Simulation summary

Ag2CdSiS3Se(010) surface [#8], 11.7 Å thick film by PBEsol => VBM depth below vacuum 5.93 eV
Nb2CuCS2 [P3m1], neutral Cu-on-S antisite (6-fold site), 24-atom cell by HSE06 => electronic DOS in a window of about ±0.4 eV centered on the Fermi energy 0.245 states/eV per atom
CsPSSe2 [Immm], Bi substituting for Se, 1 in 16 by TASK => cell spin magnetic moment 0.999 μB, largest single-site spin moment (m_max) 0.453 μB
RuPtO4 [#14], B_i^×, supercell size: 24 atoms, reference: pure elements by MACE-MPA-0 (machine-learned potential) => ΔEf -1.84 eV
Cd2Zn2S3Se [Cm] by vdW-DF-cx => volume 23.4 Å³ per atom
Ga6PAs5(100) surface [#5], 17.9 Å thick film by HSE06 => calculated direct gap Eg,dir 1.522 eV
TiPtSi2(100) surface [#31], 10.0 Å thick film by MS-B86bl => E_vac − EF 4.23 eV
ordered Ga0.75Al0.25BN2 [#8], V_Ga^× (site 1 of 2), supercell size: 32 atoms, reference: pure elements by MACE-MPA-0 (machine-learned potential) (remark: doubtful: it includes the strain energy of another functional's geometry) => ΔEf 3.89 eV
Sr3Pt4Ge2 [C2/m], (001) surface, 8.5 Å film by HSEsol => E_vac − EF 3.71 eV
BaAgGa3 [#107] by PET-OMat-S (machine-learned potential) => lowest ω_opt(Γ) (< 0 if imaginary) 59.04 cm-1
Mg2VBr6 [#12], freestanding sheet, 1-layer by r2SCAN+D3(BJ) (remark: doubtful: differences from other cells or methods may come from unequal k-meshes, smearings or other settings) => effective mass of electrons 1.84 m_e
HgInPSe [R3m], (11-20) surface, 8.4 Å film by HISS => electron affinity χ 4.11 eV
BN [F-43m], Cl substituting for N, 1 in 16 by SCAN => calculated maximum bandgap in the neighbourhood of the Fermi energy 2.905 eV, calculated E_LUMO − E_HOMO 0.000 eV; vs experiment: undoped BN (cubic, F-43m): band gap 6.4 eV
Cr2O3 [Immm], (010) surface, 5.8 Å film by HSE06 (remark: not the ground state) => magnetization M 1.20 μ_B/atom
CsTlK2S2 [Pmn21] by PBEsol => calculated bandgap 1.74 eV
Sr2FeMoO6 [I4/m] by PBEsol => electronic DOS in a window of about ±0.2 eV centered on the Fermi energy 0.179 states/eV per atom, near-EF spin polarization -99.53 %, largest single-site spin moment (m_max) 3.607 μB